Computed values

According to ωB97X, K2NiF4-type C2S (under biaxial strain of +1% in the (100) plane) has a theoretical Eg of 11.28 eV.

According to PBEsol, Ba2TlVO6 [I4/m] has a theoretical Eg of 1.40 eV.

At the HSE06 level, CsLiSnBr4Cl2 [C2] (under biaxial strain of -2% in the (001) plane) shows a theoretical Eg of 3.42 eV.

According to HSE06, Ge5SiN8 [F-43m] (under biaxial strain of +1.5% in the (111) plane) has a theoretical Eg of 3.05 eV.

According to HSE06, Sr2Sc3InO8 [Cm] (under biaxial strain of +2.25% in the (100) plane) has a theoretical Eg of 4.76 eV.

At the HISS level, rock-salt indium(III) nitride shows a theoretical Eg of 2.04 eV. Measurements on InN (P63mc) find a band gap of 0.7 eV (300 K, direct).

According to r²SCAN, B2NP [P-4m2] (+1.5% biaxial strain in the (110) plane) has a theoretical Eg of 1.38 eV.

At the HSE06 level, LaRh2Si2C [I4/mmm] shows a theoretical Eg of 0.00 eV.